InGaZnO4 in the amorphous phase, O atom (bonded to 1 In and 2 Ga; 2.91 Å from the defect) at interstitial H (charge -1; as H on metal; nearest metals Ga at 1.7 Å, Zn at 1.7 Å, Ga at 3.0 Å, In at 3.3 Å and Ga at 3.4 Å) by r2SCAN (remark: such values missed their lab check; a learned potential made the glass; the structure isn't a minimum in HSE06; usually not the lowest form at this charge) → ¹⁷O quadrupolar coupling constant C_Q 5.60 MHz, asymmetry η_Q of the quadrupole coupling tensor 0.84